Calculated properties

beta-Si3N4 (0001) (clean surface), surface N atom (bonded to 2 Si, and to Si of the adsorbate; 0.2 Å below the adsorbate-free surface's top heavy atom) beside intact adsorbed SiH2(NEt2)2, coverage 0.67 per nm²
functional: PBEsol ΔSCF on r2SCAN+rVV10 geometries
remark: its lab check passed, but had no case like this; the surface is metastable, as it has a lower form; partly dissociated, with a bond stretched by over 18%; at best metastable, as a reacted form is lower
N 1s core ionization energy (relative to the vacuum level of the surface with no adsorbate, calibrated using one experimental peak): 403.26 eV
N 1s binding energy shift relative to the substrate peak: 0.45 eV